EuOs4P12 (Im-3): calculated and measured properties

Lattice constant a. Calculations give 8.134 Å with PBE+U. Experiment gives 8.079 Å (filled skutterudite).